According to r2SCAN+rVV10, the band of the antisymmetric Hf-N stretch of N bonded to two C and Hf (mixed with the rock of CH3 bonded to C; 2 modes per cell) at the reacting site after the step Hf(NEtMe)4 → Hf(NEtMe)3* + NEtMe* on clean α-quartz SiO₂(0001), its surface capped by siloxane (Si-O-Si) bridges (1.4 nm² cell) (remark: such values missed their lab check in r2SCAN+rVV10; the product may have lower forms) has an intensity-weighted ⟨ν̃_harm⟩ of 564 1/cm and a harmonic frequency of the deuterated isotopologue (D replacing H) of 489 1/cm.